DFT results

Q: What does r²SCAN (on a learned potential's structures, which DFT didn't relax again where its forces were small, with any size correction from that potential's own relaxations) give for Y2FeSbO7 (Imma)?
A: The migration barrier for O by vacancies in all three directions is 2.25 eV.

Task: estimate the r²SCAN (on a learned potential's structures, which DFT didn't relax again where its forces were small, with any size correction from that potential's own relaxations) result for Nb2O15Sr4Ti3 (R-3m, rhombohedral).
Answer: migration barrier for O by vacancies in all three directions 0.78 eV

Task: estimate the r²SCAN (on a learned potential's structures, which DFT didn't relax again where its forces were small, with any size correction from that potential's own relaxations) result for LN-type zinc metatitanate (ion: O, by: vacancy, directions: 3).
Answer: migration barrier for O by vacancies in all three directions 0.93 eV

Q: What does r²SCAN (on a learned potential's structures, which DFT didn't relax again where its forces were small, with any size correction from that potential's own relaxations) give for Sr3Al2O6 (tristrontium aluminate) (I4/mmm, tetragonal)?
A: The migration barrier for O by vacancies in all three directions is 5.88 eV.

Task: estimate the r²SCAN (on a learned potential's structures, which DFT didn't relax again where its forces were small, with any size correction from that potential's own relaxations) result for zeta-niobium pentoxide (ion: O, by: vacancy, directions: 3).
Answer: migration barrier for O by vacancies in all three directions 1.57 eV

Task: estimate the r²SCAN+U (on a learned potential's structures, which DFT didn't relax again where its forces were small, with any size correction from that potential's own relaxations) result for V2O3 (vanadium sesquioxide) (Ibca, orthorhombic) (remark: here with no correction for the supercell's size).
Answer: migration barrier for O by vacancies in all three directions 1.08 eV

Q: What does r²SCAN (on a learned potential's structures, which DFT didn't relax again where its forces were small, with any size correction from that potential's own relaxations) give for Sr3Ta4O12F2 (R-3m)?
A: The migration barrier for O by vacancies in all three directions is 2.11 eV.

Task: estimate the r²SCAN (on a learned potential's structures, which DFT didn't relax again where its forces were small, with any size correction from that potential's own relaxations) result for NdTaO4 (neodymium tantalate) (C2/c, monoclinic) (remark: here with no correction for the supercell's size).
Answer: migration barrier for O by vacancies in all three directions 0.94 eV